Calculations on the (110) surface of MgHgSe2 (I-42d) (4.2 Å film) with GGA-PBEsol yield a surface formation energy of 0.29 J/m2.

Calculations on BZrN₂Cl(100) surface (I-4m2) (3.9 Å thick film) with DFT-LDA (remark: doubtful: it includes the strain energy of another functional's geometry) yield a surface formation energy of 0.67 J/m2.